First-principles data

compound	symmetry	method	lowest optical phonon frequency at Γ (imaginary shown as negative) [cm-1]
double perovskite Ba2CdWO6	Fm-3m	HSE06	-83.17